{"formula": "Nb3Se4", "sg": "P63/m", "xc": "r2SCAN", "average self-force constant of Nb [N/m]": 208, "average self-force constant of Se [N/m]": 160}
{"formula": "TiAuAl", "sg": "F-43m", "xc": "r2SCAN", "average self-force constant of Ti [N/m]": 168, "average self-force constant of Au [N/m]": 182, "average self-force constant of Al [N/m]": 121}